First-principles data

compound  space group  system  method  remark  result
Re_6/WC(0001)-W (clean surface, W-terminated)  -  lowest-energy 3D or upright configuration  r2SCAN+rVV10  -  closest Re···Re contact within the cluster 2.40 angstrom; distance to the nearest surface W atom 2.49 angstrom; Bader charge transfer from the cluster to the support (positive when the cluster loses electrons) -1.50 e; μ_spin(cluster), Hirshfeld 0.9 Bohr magnetons; E_adh, frozen free-cluster reference (positive = bound) 20.46 eV
monoclinic HfO2  P21/c  Mn on Hf's site, charge -2, 5 unpaired electrons, no free-carrier scattering, 1e20 defects/cm³, averaged over directions  PBEsol (partly with r2SCAN force constants) + T-matrix and Boltzmann transport  the same calculation in r2SCAN missed its lab check on dopants that give free carriers; the defect's scattering is probably a little low; leaves out scattering by the defect's spin or reorientation; the host's anharmonic force constants fit less well than usual  drop in κ_lat at room temperature 14 %; increase in inverse thermal conductivity at room temperature 13 m K/kW
adsorbate-free Mo(110)  -  band of the symmetric Mo-C stretch of C bonded to three Mo, O and Ru (mixed with the skeletal bend at C bonded to three Mo, O and Ru; symmetric Ru-C stretch of C bonded to three Mo, O and Ru; the higher in wavenumber of 2 such; one mode per cell) at the reacting site after the step Ru(dmbd)(CO)3 → Ru(dmbd)(CO)2* + CO* (dmbd = 2,3-dimethylbutadiene), A_cell = 1.1 nm²  rev-vdW-DF2  such values missed their lab check in r2SCAN+rVV10; the product may have lower forms  harmonic frequency 601 cm-1
corundum (Al2O3)  -  hafnium–hydrogen defect pair (Hf_{Al}–H_{i}), net spin moment: 1 μB for charge -1, 0 μB for charge -2, metastable defect configuration for charge -1  r2SCAN  such energies were too low in their lab check  E_abs for electron photoemission to the conduction band from q = -2 (vertical) 2.69 eV; vertical emission energy for radiative hole capture at charge state -2 4.47 eV
CH3OH(ads) → CH3(ads) + OH(ads) on Ru(10-15) at a 1,3-cyclohexadiene precoverage of 1.2 nm⁻²  -  1.69 nm² cell, chd: 1,3-cyclohexadiene  r2SCAN+rVV10//rev-vdW-DF2  the same calculation in rev-vdW-DF2 missed its lab check on clean surfaces' barriers  forward barrier E_a,fwd, referenced to the adsorbed reactant 1.54 eV; reverse barrier referenced to the products adsorbed separately 2.92 eV; E_TS relative to the gas-phase reactant 0.60 eV
bare anatase TiO2(001)  -  etch step *Ti + *OH + HBr(g) → *Ti-Br + H2O(g) (HBr turning OH into H2O; once the site has reacted with 1 HBr), A = 1.28 nm² per surface cell  rev-vdW-DF2//r2SCAN+rVV10  not checked against measurements; other bonds change too; the surface is metastable, as it has a lower form  most favorable ΔE_r among the sites examined, with reactants and products both at infinite separation -0.15 eV
alpha-quartz SiO2  P3221  Hf on Si's site next to S on O's site, charge +1, spin 1/2, about C1 symmetry, nucleus: S with 1 Si at 2.13 Å and 1 Hf at 2.74 Å, part of the defect and with the most spin  DD-PBE0 on HSE06 geometries  the isotropic part lacks core polarization  ³³S Fermi contact hyperfine coupling 27.1 MHz; ³³S anisotropic hf interaction constant b (A_parallel = a_iso + 2b) 85.2 MHz
4H-SiC(0001) with each outermost Si capped by one OH  -  intact adsorbed AlMe2(OiPr), surface coverage 1.02 nm⁻²  r2SCAN on r2SCAN+rVV10 geometries  an idealized termination  ΔE_vac (adsorbate-covered minus adsorbate-free surface) 0.12 eV
amorphous SiO2 with one OH group to six Si (modelled as Si36O75H6)  -  one Cl2 molecule, at one cell's bottleneck, centred 2.2 Å from the nearest atom of the undisturbed glass, closest contact Cl to H 2.75 Å  r2SCAN+rVV10  the glass is a bond-switching model  diffusion jump length λ 2.5 angstrom; max net atomic shift over the hop (glass atoms only) 1.1 angstrom; hopping barrier for that one jump from its shallower minimum, using coarser settings 0.50 eV; saddle-point energy of that single hop relative to its lower-energy endpoint (lower-precision settings) 0.62 eV
unsupported (-111) nanosheet comprising 6 cationic layers of m-HfO2 (P21/c)  -  2×1 surface cell, unpassivated surfaces, 2 La_Hf and 1 V_O per 87 Å² supercell, dopants in the central layers of the slab  r2SCAN+rVV10  not checked against measurements  ΔE_sol(La) (hex. La2O3 in, monoclinic HfO2 out) 1.243 eV per La; magnitude of the dopant-induced change in the vacuum potential step across the slab 0.41 eV
reaction HCOOH* → HCO* + OH* on Rh(211) precovered with 1.7 hfac per nm²  -  1.78 nm² cell, hfac: hexafluoroacetylacetonate  harmonic transition-state theory on optB88-vdW//rev-vdW-DF2  the same calculation in rev-vdW-DF2 missed its lab check on clean surfaces' barriers; the layer has a lower arrangement that the search missed; the search may have missed a lower arrangement of the layer  lg(k_fwd/s⁻¹) at 200 °C 4.6; lg(k_fwd/s⁻¹) at 300 °C 5.9; lg(k_fwd/s⁻¹) at 400 °C 6.9; base-10 logarithm of the per-site reverse rate constant in s⁻¹ at 300 °C and unit coverages 1.4
polar orthorhombic (Pca21) HfO2 with Sc on 6.25% of the cation sites and V on 6.25% of the cation sites  -  stress-free, one quasi-random Hf28Sc2V2O64 cell, lowest unconstrained path found for polarization reversal in 32 formula units  HSE06 on r2SCAN+rVV10 geometries  -  calculated bandgap energy (at the transition state) 3.58 eV
hydrolytic cleavage of the titanium–oxygen bond of the TiO2 model compound Ti(OH)3-OTi(OH)3 by H3O⁺ in aqueous acid  -  no added explicit water, 1 mol L⁻¹ etchant, hydrolytic cleavage path  ωB97M-V/C-PCM//B3LYP-D4  this method missed its lab check; the metal has fewer neighbors than in many solids, so may react far more easily than its film; the metal may hold too few waters; with so few waters the barrier may be far off; ωB97M-V's barriers on metals are below measured ones; forms with a further bridge, which can be much lower, were left out  free energy of activation ΔG_act (25 °C, max. rise from reactants or any prior minimum) 68.9 kJ mol⁻¹; per-bond log10 TST rate (rate in s⁻¹) for 1 M etchant at T = 25 °C 0.7
the reaction CH2OH* → HCHO* + H* on Al/Cu-terminated η2-CuAl(001) (axes b < c < a)  -  -  optB88-vdW//rev-vdW-DF2  the same calculation in rev-vdW-DF2 missed its lab check  forward barrier E_a,fwd, referenced to the adsorbed reactant 0.59 eV
product complex for the gas-phase protonolysis reaction ZrF4 + HBr → ZrBrF3 + HF  -  singlet spin state  ωB97X-D3(BJ)  -  r(Zr–F) of the scissile bond 2.45 angstrom; Mayer bond order of the Zr–F bond broken in the reaction 0.20; r(H–Br) of the scissile bond 2.42 angstrom; Mayer bond order of the H–Br bond broken in the reaction 0.07; d(Zr–Br) for the bond formed by the reaction 2.55 angstrom; bond order (Mayer) of the Zr–Br bond formed on going from reactants to products 0.86
In-Ga-O in the amorphous phase (In:Ga at. ratio 1:2)  -  O atom (bonded to 3 Ga; 1.90 Å from the defect) at an O vacancy holding one H (charge -1; as H on metal; the missing O was bonded to 1 In and 3 Ga; nearest metals Ga at 1.7 Å, Ga at 1.9 Å, Ga at 2.2 Å, In at 2.5 Å and Ga at 3.4 Å)  LAK on r2SCAN geometries  such values missed their lab check; a learned potential made the glass; it may ionize in a larger cell; metals trap two of the electrons, and in HSE06 such forms are almost never as stable as charge +1  electric quadrupole coupling constant C_Q of the O-17 nucleus 5.23 MHz